Formula; System; Method; Remark; Result
B_C + H near the 4H-SiC/SiO₂ interface (polar faces); 1.3 Å deep in 4H-SiC, interface 1, Si-face (0001) 4H-SiC/SiO₂; HSE06; "one site in one model; one charge is only metastable; includes a wider rearrangement of the stack; its depth differs with its charge; this method missed its lab check"; transition level above valence band of 4H-SiC (+2/+1) -1.28 eV
C vacancy near the interface of Al₂O₃ on the (0001) face of 4H-SiC; SiC side of interface 1 between Si-face 4H-SiC(0001) and Al₂O₃, depth 1.4 Å, site with bonds to 4 Si; r²SCAN; "one site in one model; one charge is only metastable; the defect moves or rebonds away from this site; not converged with the cell's size; the same calculation in HSE06 missed its lab check"; "transition level above valence band of 4H-SiC (+4/+3) -0.19 eV; transition level above valence band of 4H-SiC (+4/+2) -0.19 eV; transition level above valence band of 4H-SiC (+3/+2) -0.18 eV"